Simulation summary

Compound  Space group  Method  Remark  ΔH_mix relative to BiSbSeTe₂ (Cm) and BiSbSTe₂ (Cm) [meV/atom]
ordered BiSbSe₀.₅S₀.₅Te₂  Cm  r²SCAN+rVV10  doubtful: it includes the strain energy of another functional's geometry  0.549